Computed values

| compound | symmetry | case | experiment | method | remark | result |
|---|---|---|---|---|---|---|
| Rh2O3(II)-type In2O3 | - | - | - | DFT-HSE06 | - | magnetic moment 0.00 μB per atom |
| RbZr6Cl7 | P3 | - | - | r2SCAN+rVV10 | - | formation energy -1.63 eV per atom |
| Hf4Ta12InSe7 | P4mm | - | - | r2SCAN+rVV10 | - | magnetic moment 0.00 μB per atom |
| GaHfSe3 | P-3m1 | - | - | r2SCAN+rVV10 | - | magnetic moment 0.00 μB per atom |
| Hf3Hg2C2 | R-3m | - | - | DFT-r2SCAN | - | volume 16.5 Å³ per atom |
| Ba2CaAs2 | P21/c | neutral Ca monovacancy | - | r2SCAN+rVV10 | - | change of the net moment by a vacancy 0.00 μB |
| Hg2Cd3ZnF12 | Pmm2 | - | - | r2SCAN+rVV10 | - | volume 12.8 Å³ per atom |
| NiAl3V4O16 | P-1 | - | - | r2SCANh | - | volume 10.8 Å³ per atom |
| HgIn2Ge2Si3As4 | Cc | - | - | DFT-r2SCAN | - | volume 24.4 Å³ per atom |
| FeVO3 | R-3 | - | - | r2SCAN+U | - | overpotential of oxygen evolution 1.24 V; free energy of the step from OH to O 2.47 eV; free energy of adsorbed OH 0.13 eV; distance from 1.6 eV of the free energy of the step from OH to O 0.87 eV |
| orthorhombic perovskite CaMnO3 | - | ion: H, by: interstitial, directions: 3 | - | HSE06 (on a learned potential's structures, which DFT didn't relax again where its forces were small, with any size correction from that potential's own relaxations, and in HSE06's lattice) | - | migration barrier for interstitial H in all three directions, by HSE06 0.43 eV |
| SmPd5Si | P4/mmm | - | - | DFT-r2SCAN | - | volume 16.6 Å³ per atom |
| SeO3 | R-3 | - | SeO3 (P-421c): formation enthalpy = -166.9 kJ/mol, or -0.4325 eV/atom (298 K) | r2SCAN+rVV10 | - | formation energy -0.42 eV per atom |
| Al5V5O20·H2O | P1 | - | - | DFT-r2SCAN | - | shear modulus 18 GPa; Young's modulus 39 GPa |
| Mo3OS3 | R-3 | (10-11) surface | - | DFT-r2SCAN | on (10−11), with the saddle 0.20 eV below the gas | barrier to splitting gaseous H2O in r2SCAN 0.00 eV |
| CsTl3F4 | Pm | (10-1) surface | - | r2SCAN+rVV10 | - | surface energy 0.22 J/m² |